Computed values

- Eu2Ir2O7 [Fd-3m]: r²SCAN europium site moment 6.08 Bohr magnetons, iridium site moment 0.12 Bohr magnetons
- Ca2ScCrO6 [No. 14]: r²SCAN+U electron effective mass along [010] 0.83 m_0, electron effective mass along a direction 4° from [100] 0.99 m_0, m_e* at 4° from the ab-plane normal 2.3 m_0
- Ca3Fe2TiO8 [No. 4]: r²SCAN+U E above hull 9 meV/atom, calculated density 4.02 g/cm^3
- ScNbFe2 [No. 123]: r²SCAN volume-normalized absorption cross section of a small nanosphere in water (400–700 nm) 10 μm²/μm³, volume-normalized absorption cross section of a small nanosphere in water (700–1350 nm) 3.4 μm²/μm³
- Y6CS5 [No. 12]: r²SCAN daylight transmittance of a 10 nm film 82 %, width of the hyperbolic region 0.00 eV, mean ε2 over 800–2500 nm (interband only, no Drude term) 13
- Y3RhGa3Sn2 [No. 189]: r²SCAN electron occupation of the 4d subshell per yttrium atom 2.1, DOS-weighted average of E − E_F over occupied Y 4d states -2.62 eV, electron occupation of the 4d subshell per rhodium atom 8.3, DOS-weighted average of E − E_F over occupied Rh 4d states -2.96 eV, electron occupation of the 4s subshell per gallium atom 1.1, DOS-weighted average of E − E_F over occupied Ga 4s states -6.97 eV
- TiWC2 [R-3m]: r²SCAN R(450 nm) 38 %, R(550 nm) 40 %, R(633 nm) 47 %, R(650 nm) 50 %
- K2TlLaI6 [No. 146]: r²SCAN+rVV10 atomic volume 47.6 Å3/atom
- PdRh2Te4 [No. 12]: r²SCAN absorptive part of the interband relative permittivity at 0.5 eV 42, absorptive part of the interband relative permittivity at 0.75 eV 33, absorptive part of the interband relative permittivity at 1 eV 29, absorptive part of the interband relative permittivity at 1.25 eV 31, absorptive part of the interband relative permittivity at 1.5 eV 28, absorptive part of the interband relative permittivity at 2 eV 20
- BaMg3Pb2 [C2/m]: r²SCAN volume-normalized absorption cross section of a small nanosphere in water (400–700 nm) 12 μm²/μm³, volume-normalized absorption cross section of a small nanosphere in water (700–1350 nm) 3.6 μm²/μm³
- Au4In [No. 12]: r²SCAN optical dielectric constant (real part, 633 nm) -16, imaginary part of the dielectric function at 633 nm 11
- Sc2MgIr3 [No. 65]: r²SCAN width of the hyperbolic region 0.00 eV, mean ε2 over 800–2500 nm (interband only, no Drude term) 22
- LaBiSnO6 [No. 163]: r²SCAN electron occupation of the 5d subshell per lanthanum atom 1.0, centre of gravity of the occupied La 5d states with respect to the top of the valence band -2.07 eV, electron occupation of the 4f subshell per lanthanum atom 0.2, centre of gravity of the occupied La 4f states with respect to the top of the valence band -1.10 eV, electron occupation of the 6s subshell per bismuth atom 1.0, centre of gravity of the occupied Bi 6s states with respect to the top of the valence band -8.20 eV
- Mn2PtS6 [No. 12]: r²SCAN+rVV10 valence-band density-of-states effective mass 5.2 m_0, hole effective density of states (Nv) at room temperature 3e+20 cm^-3, energy separation to the next valence band of the same spin 0.06 eV
- Hf3Zr3ZnBi2 [No. 189]: r²SCAN V_zz(Hf) 5.03 ×10²¹ V/m², η_Q(Hf) 0.21, Hf NQCC (absolute value) 410 MHz, Hf NQR frequency ν_NQR (highest line) 87.4 MHz, V_zz(Zr) -7.72 ×10²¹ V/m², η_Q(Zr) 0.56
- YScCSe [No. 187]: r²SCAN V_zz(Y) 0.36 ×10²¹ V/m², η_Q(Y) 0.00, V_zz(Sc) 0.33 ×10²¹ V/m², η_Q(Sc) 0.00, Sc NQCC (absolute value) 1.75 MHz, Sc NQR frequency ν_NQR (highest line) 0.376 MHz